compound	space group	functional	result
Tl2CuPdF6	I4/mmm	r²SCAN+U	energy above the ground-state hull 10 meV per atom; crystal density 7.70 g/cm³; heat of formation with spin-orbit effects included -1.765 eV/atom
zinc molybdate (ZnMoO4)	#14	DFT-r2SCAN	unsigned quadrupole coupling constant (QCC) of Mo 3.20 MHz; maximum molybdenum nuclear quadrupole resonance (NQR) frequency 0.858 MHz
KTlO	#12	DFT-r2SCAN	principal EFG component Vzz at the O site -1.76 ×10²¹ V/m²; asymmetry parameter of the electric field gradient at O 0.03; unsigned quadrupole coupling constant (QCC) of O 1.09 MHz; maximum oxygen nuclear quadrupole resonance (NQR) frequency 0.326 MHz
MnZr4Se8	#12	DFT-r2SCAN	volume per atom 24.1 Å³ per atom
LiSrGaN2	#12	DFT-r2SCAN	me* along a 0.25 m0; conduction-band effective mass along b 0.27 m0; me* along c 0.29 m0
Cu3GaGe	#59	DFT-r2SCAN	3d orbital population per Cu atom (occupied states) 9.7; centroid of the occupied Cu 3d PDOS (EF = 0) -3.83 eV; 4s orbital population per Ga atom (occupied states) 1.4; centroid of the occupied Ga 4s PDOS (EF = 0) -7.12 eV; 4p orbital population per Ga atom (occupied states) 2.6; centroid of the occupied Ga 4p PDOS (EF = 0) -4.25 eV
Gd3Y5O12	P1	DFT-HSE06	theoretical smallest direct band-gap energy Eg,dir 5.44 eV
CdBeTe2	#115	r²SCAN+rVV10	electron effective mass 0.33 m0
Cs8Au4HBr3	#166	r²SCAN+rVV10	4p orbital population per Br atom (occupied states) 5.8; centre of gravity of the occupied Br 4p states with respect to the top of the valence band -2.38 eV
Zr2ZnGa2	C2/m	DFT-r2SCAN	4p orbital population per Ga atom (occupied states) 2.7; centroid of the occupied Ga 4p PDOS (EF = 0) -2.68 eV
NbSi	Cmcm	DFT-r2SCAN	Nb 4d contribution to N(EF) in states per eV per Nb atom 0.84; Si 3p contribution to N(EF) in states per eV per Si atom 0.11
Ni3Ga	#194	DFT-r2SCAN	unsigned quadrupole coupling constant (QCC) of Ga 3.87 MHz; maximum gallium nuclear quadrupole resonance (NQR) frequency 1.99 MHz